Computed values

| compound | space group | method | result |
|---|---|---|---|
| KV10S4 | P4/mmm | r²SCAN | volume 16.3 Å³/atom |
| Re2O7 | No. 14 | HSE06 | computed band gap 4.30 eV |